RbAgMnBr6 (P312, No. 149) by HSE06 → calculated minimum direct energy gap 0.67 eV